First-principles data

With AM05, we obtain for SrTiF₅ (space group No. 15) a magnetic moment per atom of 0.14 μB per atom.

Calculations on In₂MnCdF₆ (space group No. 225) with r2SCAN (remark: not the ground state) yield a magnetic moment per atom of 0.50 μB per atom.